Computed values

## Al1 Au1 Y2 in Amm2
r²SCAN results
V_zz at the Al nucleus: 2.06 ×10²¹ V/m²
Al-site field-gradient asymmetry parameter: 0.31
Al NQCC (absolute value): 7.29 MHz
highest NQR transition frequency for Al: 2.15 MHz

## Ag2 Cl8 Pu1 Sr1 in P-1
r2SCAN+rVV10 shifted to the HSE06 gap results
static refractive index n(0): 2.19
electronic contribution to the dielectric constant: 4.78
RI at 589 nm: 2.00
optical birefringence (λ → ∞): 0.325
birefringence at 589 nm: 1.731
direct absorption onset at α = 1 μm⁻¹: 1.22 eV

## SrAlSi5O2N7 in P1
GW (G0W0 from r2SCAN) results
theoretical E_g: 5.5 eV

## Fe2 Mn9 N8 in C2/m
r²SCAN results
magnetic moment per atom: 0.0 μB/atom

## C1 N2 Rb2 in C2/m
r2SCAN shifted to the HSE06 gap results
refractive index along the b axis at 589 nm: 1.58
n(589 nm) at 27° from the a axis: 1.60
index of refraction at 589 nm for light polarized 45° from the c-axis: 2.01

## Heusler ErPd2In
r²SCAN results
Er–Pd nearest-neighbor distance: 2.90 Å
Pd–In nearest-neighbor distance: 2.90 Å

## Pt2Ag in P-3m1
r²SCAN results
DOS at E_F with SOC: 0.84 per eV per atom

## O8 Rb1 S2 Sc1 in P-3m1
r²SCAN results
electron effective mass m_n* (density of states): 2.0 m0
effective density of states in the conduction band at 300 K: 7.1e+19 per cm³
energy distance from the lowest conduction band to the next: 0.28 eV
m_h: 4.4 m0
hole density-of-states effective mass: 17 m0
N_v at 300 K: 1.8e+21 per cm³